First-principles data

With r²SCAN-D4/SMD//B3LYP-D4 with no outer waters, we obtain for the substitution step from [B(OH)3] + HF to [BF(OH)2] + H2O in water (remark: not checked against measurements, and ωB97M-V/SMD's mean absolute error on binding constants is 8.1 log units) a log10 of the equilibrium constant at 25 °C of 2.9.
With B3LYP-D4/C-PCM with no outer waters, we obtain for aqueous [TaOCl2(OH)3]²⁻ (distorted octahedral, singlet) a highest harmonic wavenumber of 3807 cm-1.
Calculations on gaseous GeHBr3 (name: tribromogermane) with binary-encounter-Bethe (BEB) theory on Hartree-Fock orbitals with an ωB97M-V threshold (remark: not checked against measurements) yield an electron-impact ionization rate coefficient (Maxwellian electrons, kT = 2 eV) of 3.3e-16 m³/s, an electron-impact ionization rate coefficient (Maxwellian electrons, kT = 3 eV) of 3.2e-15 m³/s, an electron-impact ionization rate coefficient (Maxwellian electrons, kT = 5 eV) of 2.2e-14 m³/s and an electron-impact ionization rate coefficient (Maxwellian electrons, kT = 10 eV) of 1.1e-13 m³/s.
With PW6B95-D3(BJ)//ωB97X-D3(BJ), we obtain for the gas-phase formation of TaH(CH3)2Cl2 and AlH2(CH3) from Ta(CH3)3Cl2 and AlH3 via ligand exchange (remark: not checked against measurements; one step's saddle wasn't found in DFT) a transition-state enthalpy at 298 K (relative to the separated reactants, singlet path, step 2 of 2) of -52.3 kJ/mol.
With DFT (r2SCAN), we obtain for the F-for-O substitution in amorphous In-Ga oxide with 1 In to every 1 Ga (at an O site originally bonded to Ga at 1.84 Å, Ga at 1.86 Å, In at 2.08 Å, Fermi level at the conduction band minimum, against ½F2 and ½O2) (remark: a learned potential made the glass; not checked against measurements; one site in one model) a formation energy (charge +1) of -1.01 eV.
Calculations on the gas-phase dissociative ionization e⁻ + GaMe3(SMe2) → GaMe3 + Me2S⁺ + 2 e⁻ with PBE0-D3(BJ)//ωB97X-D3(BJ) (remark: not checked against measurements) yield a thermochemical threshold energy at 0 K of 9.02 eV.
Calculations on the Bi–vacancy pair (E center) (VGe–BiGe) in germanium (net spin 2 μB at charge -1 and 1 μB at charge -2) with DFT (r2SCAN) (remark: the spin is unsure; depends on the cell's size; from an extrapolated curve; such barriers missed their lab check, and real ones can be far lower) yield a classical capture barrier from the configuration-coordinate curves (electron capture at charge -1) of 0.27 eV and a classical capture barrier from the configuration-coordinate curves (hole capture at charge -2) of 1.39 eV.
Calculations on polar orthorhombic (Pca21) ZrO2 with Lu on 12.5% of the cation sites and Nb on 12.5% of the cation sites (stress-free, one quasi-random Zr24Lu4Nb4O64 cell, lowest unconstrained path found for polarization reversal in 32 formula units) with r²SCAN+rVV10 (remark: not checked against measurements) yield a switching barrier of 24.2 meV per formula unit.
Calculations on self-trapped holes (a peroxide at charge +2) in amorphous InGaZnO4 with DFT (r2SCAN) (remark: a learned potential made the glass; not checked against measurements, and a related check on crystals missed) yield a standard deviation over sites at the top of the valence band of the transition level (+2/0) of 0.18 eV and a standard deviation over sites at the top of the valence band of the transition level above valence band (+2/0) of 0.16 eV.
With r²SCAN+rVV10, we obtain for a vacancy on an outer site of N in free-standing monolayer MoSi2N4 (remark: not checked against measurements) a formation energy when neutral (from N2 gas) of 5.69 eV.
With ωB97X-D3(BJ), we obtain for the gas-phase conversion of SiBr4 to SiH3SiBr3 via silylation by Si2H6 with release of SiH3Br a Si-Br distance (reacting bond in the first reactant) of 2.18 Å, a Si-Br Mayer bond order (reacting bond in the first reactant) of 1.26, a Hirshfeld charge on the Si in the first reactant of 0.25 e, a Si-Si distance (reacting bond in the second reactant) of 2.33 Å, a Si-Si Mayer bond order (reacting bond in the second reactant) of 0.95 and a Hirshfeld charge on the Si at the reaction site in the second reactant of 0.2 e.
With DFT-LDA, we obtain for rutile-type TiO2 ((001) film at -2% biaxial strain, space group P42/mnm, the ideal rutile cell's axes a ≤ b) (remark: the same calculation in PBEsol on the r2SCAN+rVV10 structure missed its lab check) an optical permittivity along a of 7.64, an optical permittivity along b of 7.64 and an optical permittivity along c of 8.73.